Relaxed structures from a DFT study of Al on Mg's site in MgZn7Se8 (F-43m)

They can include metastable forms and reference structures, such as a clean host or a free molecule. Learned potentials proposed many of the starting structures, and made any amorphous part.

A periodic cell (AlMg3Se32Zn28, charge +1), relaxed in r2SCAN:
64
Lattice="0 11.4043 0 -11.4043 0 0 0 0 11.4043" pbc="T T T"
Zn -2.85 2.849 0.036
Zn 0.001 5.7 -0.001
Zn -8.553 8.551 0.034
Se -10.011 1.392 1.387
Se -4.281 1.425 1.422
Se -7.173 4.228 1.442
Se -1.424 4.284 1.422
Se -9.975 7.121 1.423
Se -4.222 7.18 1.447
Se -7.116 9.978 1.421
Se -1.386 10.018 1.387
Zn -0.042 2.845 2.849
Zn -11.367 8.553 2.849
Zn -8.554 11.366 2.845
Zn -2.855 0.034 2.851
Zn -5.711 2.854 2.852
Zn -8.55 5.69 2.852
Zn -2.855 5.709 2.854
Zn -5.695 8.547 2.853
Se -7.179 1.45 4.219
Se -9.954 4.221 4.219
Se -1.447 7.179 4.222
Se -4.225 9.951 4.224
Se -1.425 1.423 4.28
Se -4.273 4.276 4.271
Se -7.127 7.127 4.271
Se -9.975 9.979 4.278
Mg -5.698 0.005 5.696
Zn -8.55 2.853 5.692
Zn -2.854 2.854 5.711
Mg -11.397 5.703 5.696
Zn -5.701 5.701 5.7
Zn -8.546 8.548 5.708
Zn -2.853 8.547 5.694
Zn -11.403 11.403 5.701
Se -9.973 1.425 7.117
Se -7.125 4.276 7.123
Se -4.273 7.129 7.126
Se -1.421 9.977 7.115
Se -4.221 1.449 7.178
Se -1.441 4.227 7.173
Se -9.95 7.179 7.176
Se -7.172 9.957 7.172
Zn -5.694 2.852 8.548
Zn -8.548 5.707 8.547
Zn -2.852 5.69 8.546
Zn -5.708 8.549 8.548
Zn -8.553 0.029 8.553
Zn -11.367 2.845 8.554
Zn -0.035 8.548 8.551
Zn -2.847 11.364 8.552
Se -7.178 7.18 9.949
Se -7.118 1.427 9.973
Se -1.387 1.391 10.01
Se -4.222 4.223 9.951
Se -9.975 4.284 9.974
Se -1.424 7.119 9.975
Se -10.01 10.012 10.008
Se -4.277 9.978 9.977
Al -11.401 -0.001 11.4
Zn -8.554 2.848 11.368
Mg -5.697 5.705 11.397
Zn -2.844 8.554 11.369
Zn -5.702 11.403 11.402

A periodic cell (AlMg3Se32Zn28, charge -1), relaxed in r2SCAN:
64
Lattice="0 11.4043 0 -11.4043 0 0 0 0 11.4043" pbc="T T T"
Zn -2.891 2.843 0.046
Mg -5.712 5.691 0.021
Zn -0.027 5.766 0.027
Zn -8.56 8.528 0.043
Zn -5.652 11.401 0.017
Zn -2.793 8.629 0.093
Se -1.329 10.072 1.329
Se -7.211 4.196 1.41
Se -1.439 4.286 1.438
Se -7.114 9.976 1.435
Se -9.992 1.412 1.542
Se -4.274 1.412 1.478
Se -9.995 7.141 1.47
Se -4.239 7.168 1.463
Zn -5.729 2.862 2.831
Zn -8.55 5.675 2.829
Zn -0.093 8.629 2.792
Zn -2.785 11.304 2.784
Zn -0.047 2.843 2.889
Zn -2.875 5.709 2.875
Zn -5.696 8.533 2.873
Zn -8.561 11.359 2.889
Se -7.152 1.45 4.233
Se -9.958 4.251 4.237
Se -1.462 7.168 4.238
Se -4.239 9.941 4.238
Se -1.478 1.411 4.273
Se -4.286 4.268 4.286
Se -7.139 7.117 4.281
Se -9.997 9.941 4.281
Zn -8.552 2.853 5.666
Zn -2.83 2.862 5.729
Zn -5.707 5.696 5.706
Mg -0.022 5.689 5.712
Zn -2.873 8.533 5.694
Zn -8.55 8.57 5.718
Mg -5.705 11.392 5.704
Zn -0.019 11.4 5.653
Se -9.982 1.412 7.027
Se -7.127 4.269 7.127
Se -4.281 7.117 7.137
Se -1.437 9.975 7.114
Se -4.233 1.45 7.15
Se -1.409 4.194 7.213
Se -9.958 7.171 7.151
Se -7.19 9.977 7.19
Zn -8.54 5.741 8.54
Zn -2.828 5.676 8.549
Zn -5.718 8.569 8.549
Zn -8.632 0.069 8.631
Zn -5.665 2.853 8.551
Zn -0.043 8.528 8.559
Zn -2.89 11.359 8.56
Zn -11.284 2.743 8.68
Se -7.028 1.412 9.981
Se -1.544 1.41 9.994
Se -4.237 4.252 9.957
Se -9.99 4.408 9.992
Se -1.471 7.142 9.995
Se -7.152 7.172 9.957
Se -9.989 9.885 9.989
Se -4.281 9.94 9.997
Al -10.583 0.832 10.582
Zn -8.675 2.747 11.287

A periodic cell (AlMg7Se64Zn56, charge +1), relaxed in r2SCAN:
128
Lattice="-11.4043 0 11.4043 0 11.4043 11.4043 -11.4043 11.4043 0" pbc="T T T"
Zn -2.855 2.855 0.042
Zn -8.55 8.55 0.042
Al -11.404 11.402 0.001
Zn -2.855 0.044 2.855
Zn -5.713 2.86 2.861
Zn -0.043 2.855 2.854
Zn -8.545 5.693 2.86
Zn -2.861 5.714 2.86
Zn -5.692 8.545 2.859
Zn -11.362 8.551 2.855
Zn -8.55 11.365 2.855
Se -4.276 4.275 4.276
Se -7.128 7.127 4.277
Se -9.979 9.979 4.286
Se -12.828 12.828 4.287
Zn -8.545 2.859 5.694
Zn -2.861 2.861 5.714
Zn -5.703 5.702 5.704
Zn -8.545 8.545 5.713
Zn -2.859 8.545 5.692
Zn -14.251 8.558 5.702
Zn -11.404 11.404 5.723
Zn -8.557 14.251 5.703
Se -7.13 4.273 7.13
Se -4.276 7.127 7.129
Se -12.832 9.976 7.133
Se -9.977 12.83 7.132
Se -9.95 7.158 7.16
Se -7.16 9.949 7.161
Se -15.65 12.857 7.16
Se -12.859 15.648 7.161
Zn -5.694 2.859 8.546
Zn -8.546 5.713 8.546
Zn -2.86 5.694 8.545
Zn -5.712 8.546 8.546
Zn -0.042 8.55 8.549
Zn -2.855 11.364 8.549
Zn -8.552 0.042 8.551
Zn -11.364 2.854 8.551
Zn -14.251 5.704 8.556
Zn -17.106 8.558 8.557
Zn -11.4 8.556 8.555
Zn -14.253 11.41 8.556
Zn -8.556 11.401 8.556
Zn -11.409 14.254 8.556
Zn -5.703 14.252 8.556
Zn -8.558 17.107 8.558
Se -9.944 9.944 9.945
Se -12.861 12.861 9.947
Se -15.648 15.647 9.95
Se -9.981 4.283 9.981
Se -12.831 7.131 9.977
Se -7.158 7.158 9.952
Se -15.677 9.976 9.977
Se -4.284 9.98 9.98
Se -18.524 12.826 9.982
Se -7.131 12.83 9.977
Se -9.977 15.675 9.977
Se -12.828 18.522 9.981
Zn -8.551 2.854 11.363
Zn -11.405 5.723 11.405
Zn -14.254 8.557 11.408
Zn -8.555 8.556 11.4
Zn -2.853 8.552 11.363
Zn -17.087 11.404 11.406
Mg -11.403 11.402 11.404
Zn -5.723 11.404 11.404
Zn -14.252 14.254 11.4
Zn -8.556 14.254 11.409
Mg -17.105 17.104 11.412
Zn -11.404 17.087 11.405
Se -12.829 4.283 12.829
Se -9.977 7.13 12.831
Se -18.524 9.978 12.83
Se -7.132 9.975 12.832
Se -21.419 12.791 12.794
Se -15.676 12.83 12.832
Se -4.286 12.827 12.828
Se -12.831 15.675 12.832
Se -9.979 18.522 12.83
Se -12.794 21.417 12.795
Se -15.649 7.159 12.857
Se -12.863 9.944 12.863
Se -9.946 12.861 12.862
Se -18.586 15.625 12.857
Se -7.16 15.647 12.859
Se -15.626 18.585 12.856
Zn -8.557 5.704 14.251
Zn -11.409 8.556 14.253
Zn -5.702 8.558 14.25
Zn -14.252 11.401 14.252
Zn -8.555 11.41 14.253
Zn -17.105 14.253 14.251
Zn -11.4 14.254 14.252
Zn -14.25 17.108 14.251
Se -12.857 7.158 15.65
Se -15.647 9.949 15.647
Se -18.584 12.856 15.628
Se -21.355 15.625 15.626
Se -9.949 15.647 15.648
Se -12.854 18.585 15.628
Se -15.626 21.355 15.626
Se -9.977 9.976 15.677
Se -12.831 12.83 15.676
Se -7.158 12.856 15.651
Se -15.677 15.678 15.678
Se -18.533 18.533 15.679
Zn -8.557 8.558 17.106
Mg -17.106 11.408 17.106
Zn -11.405 11.404 17.086
Zn -14.251 14.253 17.105
Mg -22.801 17.103 17.107
Zn -17.107 17.107 17.106
Mg -11.41 17.104 17.106
Mg -17.106 22.798 17.107
Se -12.829 9.978 18.524
Se -9.982 12.826 18.524
Se -18.534 15.677 18.534
Se -15.679 18.533 18.534
Se -15.627 12.856 18.584
Se -12.857 15.626 18.586
Se -21.356 18.585 18.585
Se -18.587 21.354 18.587
Se -12.793 12.791 21.42
Se -15.626 15.625 21.355
Se -18.585 18.584 21.357
Se -21.419 21.416 21.42
Mg -17.106 17.104 22.802

A periodic cell (AlMg3Se32Zn28, charge +1), relaxed in HSE06:
64
Lattice="0 11.4043 0 -11.4043 0 0 0 0 11.4043" pbc="T T T"
Zn -2.85 2.849 0.036
Zn 0.001 5.7 -0.001
Zn -8.553 8.551 0.034
Se -10.011 1.392 1.387
Se -4.281 1.425 1.422
Se -7.173 4.228 1.442
Se -1.424 4.284 1.422
Se -9.975 7.121 1.423
Se -4.222 7.18 1.447
Se -7.116 9.978 1.421
Se -1.386 10.018 1.387
Zn -0.042 2.845 2.849
Zn -11.367 8.553 2.849
Zn -8.554 11.366 2.845
Zn -2.855 0.034 2.851
Zn -5.711 2.854 2.852
Zn -8.55 5.69 2.852
Zn -2.855 5.709 2.854
Zn -5.695 8.547 2.853
Se -7.179 1.45 4.219
Se -9.954 4.221 4.219
Se -1.447 7.179 4.222
Se -4.225 9.951 4.224
Se -1.425 1.423 4.28
Se -4.273 4.276 4.271
Se -7.127 7.127 4.271
Se -9.975 9.979 4.278
Mg -5.698 0.005 5.696
Zn -8.55 2.853 5.692
Zn -2.854 2.854 5.711
Mg -11.397 5.703 5.696
Zn -5.701 5.701 5.7
Zn -8.546 8.548 5.708
Zn -2.853 8.547 5.694
Zn -11.403 11.403 5.701
Se -9.973 1.425 7.117
Se -7.125 4.276 7.123
Se -4.273 7.129 7.126
Se -1.421 9.977 7.115
Se -4.221 1.449 7.178
Se -1.441 4.227 7.173
Se -9.95 7.179 7.176
Se -7.172 9.957 7.172
Zn -5.694 2.852 8.548
Zn -8.548 5.707 8.547
Zn -2.852 5.69 8.546
Zn -5.708 8.549 8.548
Zn -8.553 0.029 8.553
Zn -11.367 2.845 8.554
Zn -0.035 8.548 8.551
Zn -2.847 11.364 8.552
Se -7.178 7.18 9.949
Se -7.118 1.427 9.973
Se -1.387 1.391 10.01
Se -4.222 4.223 9.951
Se -9.975 4.284 9.974
Se -1.424 7.119 9.975
Se -10.01 10.012 10.008
Se -4.277 9.978 9.977
Al -11.401 -0.001 11.4
Zn -8.554 2.848 11.368
Mg -5.697 5.705 11.397
Zn -2.844 8.554 11.369
Zn -5.702 11.403 11.402

A periodic cell (AlMg3Se32Zn28, net moment 1 μB), relaxed in HSE06:
64
Lattice="0 11.4043 0 -11.4043 0 0 0 0 11.4043" pbc="T T T"
Zn -2.854 2.85 0.036
Zn -8.551 8.547 0.036
Se -10.013 1.388 1.381
Se -4.281 1.424 1.423
Se -7.169 4.233 1.444
Se -1.423 4.282 1.422
Se -9.979 7.12 1.422
Se -4.228 7.174 1.444
Se -7.119 9.979 1.421
Se -1.383 10.016 1.383
Zn -2.85 0.036 2.849
Zn -8.545 5.697 2.85
Zn -11.364 8.553 2.849
Zn -0.039 2.848 2.852
Zn -5.704 2.859 2.85
Zn -2.857 5.702 2.855
Zn -5.701 8.545 2.854
Zn -8.552 11.365 2.851
Se -7.17 1.45 4.226
Se -9.952 4.23 4.226
Se -1.445 7.174 4.227
Se -4.229 9.956 4.227
Se -1.425 1.424 4.281
Se -4.275 4.276 4.275
Se -7.126 7.125 4.274
Se -9.976 9.978 4.281
Mg -5.702 0.002 5.7
Zn -8.549 2.852 5.699
Zn -2.852 2.858 5.705
Mg -11.4 5.7 5.699
Zn -5.701 5.701 5.7
Zn -8.542 8.55 5.703
Zn -2.856 8.545 5.699
Zn -11.402 11.403 5.7
Se -9.978 1.423 7.118
Se -7.125 4.276 7.123
Se -4.274 7.125 7.124
Se -1.422 9.977 7.118
Se -4.228 1.45 7.17
Se -1.445 4.232 7.169
Se -9.95 7.173 7.168
Se -7.169 9.955 7.169
Zn -8.548 0.033 8.547
Zn -11.365 2.853 8.547
Zn -5.701 2.851 8.549
Zn -8.548 5.7 8.548
Zn -2.85 5.697 8.544
Zn -5.702 8.549 8.543
Zn -0.036 8.546 8.55
Zn -2.852 11.364 8.55
Se -4.228 4.23 9.949
Se -7.17 7.174 9.95
Se -7.12 1.422 9.977
Se -1.383 1.388 10.012
Se -9.977 4.282 9.976
Se -1.422 7.121 9.977
Se -10.014 10.017 10.013
Se -4.281 9.978 9.976
Al -11.403 -0.001 11.402
Zn -5.7 -0.001 11.401
Zn -8.547 2.854 11.365
Zn -11.402 5.699 11.402
Mg -5.7 5.701 11.399
Zn -2.848 8.553 11.364

A periodic cell (AlMg3Se32Zn28, charge -1), relaxed in HSE06 with forces of up to 0.11 eV/Å left:
64
Lattice="0 11.4043 0 -11.4043 0 0 0 0 11.4043" pbc="T T T"
Mg -5.719 5.692 0.016
Zn -0.014 5.764 0.014
Zn -8.565 8.525 0.047
Zn -5.662 11.399 0.009
Zn -2.886 2.845 0.05
Zn -2.781 8.628 0.103
Se -1.298 10.114 1.297
Se -7.199 4.205 1.41
Se -1.429 4.294 1.428
Se -7.121 9.974 1.431
Se -10.003 1.404 1.539
Se -4.276 1.407 1.47
Se -9.998 7.139 1.476
Se -4.248 7.157 1.452
Zn -5.728 2.86 2.834
Zn -8.548 5.676 2.83
Zn -0.103 8.629 2.781
Zn -2.78 11.307 2.779
Zn -0.051 2.845 2.883
Zn -2.867 5.707 2.867
Zn -5.702 8.536 2.865
Zn -8.562 11.358 2.885
Se -7.151 1.445 4.241
Se -9.965 4.257 4.241
Se -1.452 7.157 4.248
Se -4.244 9.946 4.244
Se -1.469 1.407 4.275
Se -4.284 4.27 4.284
Se -7.138 7.117 4.281
Se -10.002 9.937 4.27
Zn -8.554 2.854 5.669
Zn -2.832 2.86 5.729
Zn -5.712 5.694 5.711
Mg -0.018 5.691 5.72
Zn -2.865 8.536 5.701
Zn -8.554 8.565 5.716
Mg -5.708 11.394 5.707
Zn -0.01 11.399 5.662
Se -9.976 1.419 7.043
Se -4.242 1.445 7.15
Se -7.141 4.271 7.14
Se -4.281 7.117 7.137
Se -9.964 7.171 7.15
Se -1.432 9.975 7.12
Se -1.408 4.203 7.202
Se -7.181 9.973 7.181
Zn -8.55 5.746 8.55
Zn -2.83 5.676 8.547
Zn -8.623 0.067 8.623
Zn -5.669 2.854 8.553
Zn -0.048 8.525 8.564
Zn -5.715 8.564 8.553
Zn -2.887 11.358 8.562
Zn -11.294 2.747 8.674
Se -7.044 1.42 9.976
Se -1.543 1.403 10.004
Se -4.241 4.258 9.964
Se -9.984 4.39 9.985
Se -1.476 7.138 9.997
Se -7.15 7.171 9.963
Se -9.991 9.888 9.99
Se -4.271 9.936 10.002
Al -10.594 0.825 10.593
Zn -8.67 2.751 11.298

A periodic cell (AlMg3Se32Zn28, charge +1), relaxed in DD-RSH-CAM:
64
Lattice="0 11.4043 0 -11.4043 0 0 0 0 11.4043" pbc="T T T"
Zn -2.85 2.849 0.038
Zn 0.001 5.7 -0.001
Zn -8.553 8.551 0.037
Se -10.019 1.385 1.379
Se -4.283 1.424 1.422
Se -7.165 4.236 1.434
Se -1.424 4.284 1.422
Se -9.977 7.119 1.423
Se -4.229 7.173 1.439
Se -7.116 9.978 1.421
Se -1.378 10.026 1.379
Zn -0.045 2.845 2.85
Zn -11.365 8.554 2.848
Zn -8.554 11.363 2.846
Zn -2.854 0.036 2.85
Zn -5.709 2.855 2.851
Zn -8.549 5.692 2.851
Zn -2.856 5.707 2.854
Zn -5.697 8.546 2.853
Se -7.172 1.443 4.226
Se -9.961 4.228 4.226
Se -1.44 7.172 4.229
Se -4.232 9.959 4.231
Se -1.425 1.421 4.282
Se -4.274 4.275 4.273
Se -7.127 7.126 4.272
Se -9.977 9.979 4.28
Mg -5.697 0.006 5.695
Zn -8.55 2.853 5.695
Zn -2.853 2.856 5.709
Mg -11.396 5.704 5.695
Zn -5.701 5.7 5.7
Zn -8.545 8.549 5.706
Zn -2.854 8.546 5.696
Zn -11.403 11.402 5.701
Se -9.975 1.424 7.117
Se -7.125 4.276 7.123
Se -4.274 7.127 7.126
Se -1.421 9.977 7.115
Se -4.228 1.442 7.17
Se -1.433 4.235 7.165
Se -9.957 7.172 7.168
Se -7.164 9.965 7.164
Zn -5.696 2.852 8.548
Zn -8.548 5.704 8.547
Zn -2.851 5.692 8.545
Zn -5.706 8.55 8.547
Zn -8.552 0.031 8.552
Zn -11.365 2.846 8.553
Zn -0.037 8.548 8.551
Zn -2.847 11.362 8.552
Se -7.118 1.425 9.975
Se -1.379 1.384 10.017
Se -4.229 4.23 9.958
Se -9.976 4.284 9.976
Se -1.424 7.118 9.977
Se -7.17 7.173 9.957
Se -10.017 10.02 10.015
Se -4.279 9.978 9.979
Al -11.4 0 11.399
Zn -8.553 2.849 11.366
Mg -5.696 5.705 11.396
Zn -2.843 8.556 11.367
Zn -5.702 11.403 11.402

A periodic cell (AlMg3Se32Zn28, charge -1), relaxed in DD-RSH-CAM with forces of up to 0.12 eV/Å left:
64
Lattice="0 11.4043 0 -11.4043 0 0 0 0 11.4043" pbc="T T T"
Mg -5.719 5.693 0.015
Zn -0.017 5.769 0.017
Zn -8.565 8.525 0.048
Zn -5.657 11.397 0.012
Zn -2.885 2.844 0.051
Zn -2.778 8.632 0.106
Se -1.282 10.129 1.282
Se -7.197 4.207 1.397
Se -1.429 4.293 1.428
Se -4.254 7.151 1.446
Se -7.121 9.974 1.431
Se -10.009 1.397 1.534
Se -4.274 1.407 1.476
Se -9.997 7.141 1.482
Zn -5.731 2.862 2.833
Zn -8.547 5.674 2.829
Zn -0.106 8.632 2.778
Zn -2.776 11.304 2.776
Zn -0.051 2.844 2.882
Zn -2.866 5.707 2.866
Zn -5.702 8.536 2.864
Zn -8.562 11.357 2.884
Se -7.146 1.438 4.246
Se -9.973 4.263 4.245
Se -4.25 9.953 4.249
Se -1.475 1.408 4.273
Se -4.283 4.269 4.284
Se -7.139 7.117 4.281
Se -1.445 7.151 4.254
Se -10.002 9.932 4.269
Zn -8.553 2.856 5.666
Zn -2.831 2.862 5.731
Zn -5.712 5.693 5.712
Mg -0.016 5.691 5.719
Zn -2.864 8.536 5.701
Zn -8.552 8.565 5.718
Mg -5.708 11.395 5.707
Zn -0.013 11.397 5.657
Se -9.978 1.418 7.036
Se -4.247 1.438 7.144
Se -7.143 4.269 7.142
Se -4.281 7.117 7.138
Se -9.971 7.166 7.144
Se -1.432 9.974 7.121
Se -1.395 4.205 7.199
Se -7.178 9.985 7.178
Zn -8.548 5.75 8.548
Zn -2.829 5.674 8.546
Zn -8.626 0.073 8.625
Zn -5.666 2.856 8.553
Zn -0.048 8.525 8.565
Zn -5.717 8.564 8.551
Zn -2.886 11.357 8.562
Zn -11.289 2.746 8.676
Se -7.037 1.419 9.978
Se -1.538 1.396 10.01
Se -4.246 4.264 9.972
Se -9.985 4.399 9.986
Se -1.482 7.14 9.997
Se -7.144 7.166 9.97
Se -9.998 9.892 9.998
Se -4.27 9.931 10.002
Al -10.609 0.809 10.608
Zn -8.672 2.751 11.292

A periodic cell (AlMg3Se32Zn28, net moment 1 μB), relaxed in DD-RSH-CAM:
64
Lattice="0 11.4043 0 -11.4043 0 0 0 0 11.4043" pbc="T T T"
Zn -2.85 2.849 0.038
Zn 0.001 5.7 -0.001
Zn -8.553 8.551 0.037
Se -10.019 1.385 1.379
Se -4.283 1.424 1.422
Se -7.165 4.236 1.434
Se -1.424 4.284 1.422
Se -9.977 7.119 1.423
Se -4.229 7.173 1.439
Se -7.116 9.978 1.421
Se -1.378 10.026 1.379
Zn -0.045 2.845 2.85
Zn -11.365 8.554 2.848
Zn -8.554 11.363 2.846
Zn -2.854 0.036 2.85
Zn -5.709 2.855 2.851
Zn -8.549 5.692 2.851
Zn -2.856 5.707 2.854
Zn -5.697 8.546 2.853
Se -7.172 1.443 4.226
Se -9.961 4.228 4.226
Se -1.44 7.172 4.229
Se -4.232 9.959 4.231
Se -1.425 1.421 4.282
Se -4.274 4.275 4.273
Se -7.127 7.126 4.272
Se -9.977 9.979 4.28
Mg -5.697 0.006 5.695
Zn -8.55 2.853 5.695
Zn -2.853 2.856 5.709
Mg -11.396 5.704 5.695
Zn -5.701 5.7 5.7
Zn -8.545 8.549 5.706
Zn -2.854 8.546 5.696
Zn -11.403 11.402 5.701
Se -9.975 1.424 7.117
Se -7.125 4.276 7.123
Se -4.274 7.127 7.126
Se -1.421 9.977 7.115
Se -4.228 1.442 7.17
Se -1.433 4.235 7.165
Se -9.957 7.172 7.168
Se -7.164 9.965 7.164
Zn -5.696 2.852 8.548
Zn -8.548 5.704 8.547
Zn -2.851 5.692 8.545
Zn -5.706 8.55 8.547
Zn -8.552 0.031 8.552
Zn -11.365 2.846 8.553
Zn -0.037 8.548 8.551
Zn -2.847 11.362 8.552
Se -7.118 1.425 9.975
Se -1.379 1.384 10.017
Se -4.229 4.23 9.958
Se -9.976 4.284 9.976
Se -1.424 7.118 9.977
Se -7.17 7.173 9.957
Se -10.017 10.02 10.015
Se -4.279 9.978 9.979
Al -11.4 0 11.399
Zn -8.553 2.849 11.366
Mg -5.696 5.705 11.396
Zn -2.843 8.556 11.367
Zn -5.702 11.403 11.402
